First-principles data

Calculations on a surface Ga atom (bonded to 3 As, and to C of the adsorbate; 0.3 Å below the adsorbate-free surface's top heavy atom) beside intact adsorbed MgCp2 on bare GaAs(110) (coverage 0.74 per nm²) with r2SCAN ΔSCF on r2SCAN+rVV10 geometries (remark: its lab check passed, but had no case like this; partly dissociated, with a bond stretched by over 18%) yield a ΔE_B(Ga 2p3/2) relative to the substrate line of -0.07 eV, a Ga 2p3/2 BE shift from the substrate line (initial-state part only) of -0.28 eV and a final-state (screening) contribution to the Ga 2p3/2 binding energy shift from the substrate line of 0.21 eV.
With HSE06 ΔSCF, we obtain for a Si atom (bonded to 2 O at 1.63 to 1.66 Å and 2 Si at 2.37 to 2.43 Å; 3.8 Å from the defect's centre; 2.1 Å into the Si from the interface) at a Si vacancy (charge 0; 2.1 Å into the Si from the interface) in a stack of SiO2 on silicon(001) strained 1.5% in biaxial tension (remark: atoms' shifts narrowly missed their lab check; one small model of the interface; atoms move off their sites; the frozen core made Si's shifts 12% too large in test molecules) a BE(Si 2p) − mean BE(Si 2p inside defect-free Si) of 1.63 eV.
Calculations on Ba on Hf's site next to a vacancy of O in monoclinic HfO2 [P21/c] (in its lowest form at each charge) with DD-r2SCAN (remark: not checked against measurements) yield a defect relaxation volume in charge state -2 at E_F = E_VBM of 14.3 Å^3, a relaxation volume of the defect with charge -2, electron chemical potential at the CBM of 11.8 Å^3, a sensitivity of the defect formation energy to biaxial tensile strain in the (001) plane, charge state -2, electron chemical potential at the VBM of -347 meV/% and a formation energy change per unit tensile strain under [100] uniaxial stress, q = -2, E_F at the valence band maximum of -145 meV/%.
Calculations on the Sn–Mn complex (SnGa–MnGa) in α-GaN (spin magnetic moments of 3 and 4 μB in charge states +2 and +1, respectively) with HSE06 hybrid DFT (remark: the pair isn't bound at some charges; such values missed their lab check) yield a PL FWHM (0 K, electron capture, initial charge +2) of 0.48 eV.
Calculations on Os on Ga's site in InGaZnO4 [P2/m] (Ga and Zn ordered in rows, charge 0, spin 3/2, about Cs symmetry, nucleus: In with 6 O at 2.14 to 2.24 Å, 3.63 Å from the atom with the most spin, mean of 2 alike) with PBEsol on HSE06 geometries (remark: rough, as it's sensitive to the k-mesh; the isotropic part lacks core polarization) yield an isotropic part of the ¹¹⁵In hyperfine interaction of 12.1 MHz and an anisotropic ¹¹⁵In hyperfine interaction constant b (A∥ = a + 2b) of 1.19 MHz.
With rev-vdW-DF2 on r2SCAN+rVV10 geometries, we obtain for one triplet O2 molecule in Hf2Si2O5N2 in the amorphous state (site of lowest insertion energy in one supercell, nearest atom of the unperturbed glass 2.42 Å from its center, tightest contact O–Hf 2.28 Å) (remark: not checked against measurements; a learned potential made the glass; the search can miss sites where the gas takes an electron or reacts; the gas is partly an ion, which semilocal DFT favours; some of the gas's spin passes to the glass) an E_sol (vs. free gas, < 0 if bound) of -0.48 eV.
With r2SCAN meta-GGA, we obtain for C1 W1 [P-6m2] (structure type WC, uniaxial strain ⊥ (10-10), laterally clamped) an in-plane normal stress along [-12-10] at maximum stress (tension positive) of 21.9 GPa, an in-plane normal stress perpendicular to [-12-10] at maximum stress (tension positive) of 16.6 GPa, a minimum W–C distance at maximum stress among atoms that are neighbors in the unstrained crystal of 2.24 Å and a length of the longest original W–C bond at the stress maximum of 2.55 Å.
Calculations on the Sn interstitial defect in hydrogenated a-C with 36 at.% H (mean of per-cell minimum-energy sites) with HSE06 on r2SCAN geometries (remark: not checked against measurements; the glass is a bond-switching model; charge or spin leaves the guest in some cells) yield a transition level ε(+/0) measured from the VBM of 0.21 eV.
With LAK on r2SCAN geometries, we obtain for an In atom (bonded to 3 O and 1 H; to 4 O without the defect; 1.82 Å from the defect) at an O vacancy holding one H (charge +1; as H on metal; the missing O was bonded to 2 In and 1 Ga; nearest metals Ga at 1.9 Å, In at 1.9 Å, In at 2.5 Å, Ga at 2.9 Å and Zn at 3.0 Å) in amorphous multicomponent oxide with In, Ga and Zn cations in a mole ratio of 2:3:1 (remark: such values missed their lab check, which had only other elements; a learned potential made the glass; the sign means little, as η is near 1) a C_Q (e²qQ/h) of ¹¹⁵In of -295 MHz.
Calculations on the reaction Rh(C2H4)2(acac)* + O* → Rh(C2H4)2* + CH3C(O)2CHC(CH3)O* on Rh(100) (acac: acetylacetonate) with r2SCAN+rVV10//rev-vdW-DF2 (remark: this method puts whole depositions too far uphill) yield a reaction energy relative to isolated adsorbed species, without coadsorbate interactions of -0.17 eV.
With harmonic transition-state theory on RPBE//rev-vdW-DF2, we obtain for H loss from SiH3N(CH3)2* to give SiH2N(CH3)2* and H* on the Si-terminated (110) facet of Mo3Si already carrying 5.9 I adatoms per nm² (1.35 nm² of surface per periodic cell) (remark: the layer rearranges into a higher form than its reference, and a lower one may exist; getting through the layer probably has a higher barrier; may be too fast, as any rise to the separated fragments isn't counted; the reactant is unbound in this method, so this means little) a log10 of the forward rate constant in s⁻¹ at 200 °C of -14.2, a log10 of the forward rate constant in s⁻¹ at 300 °C of -10.2 and a log10 of the forward rate constant in s⁻¹ at 400 °C of -7.4.
With ωB97M-V/SMD//B3LYP-D4 with 12 explicit outer waters, we obtain for [La(C3H3O4)(H2O)8]²⁺ dissolved in water (tricapped trigonal prismatic, singlet, ligand bound by 1 carboxyl O, protonated at carboxyl O; ligand, in any protonation state: malonate) a combined IAO charge of all outer-sphere H2O molecules of 0.40 e.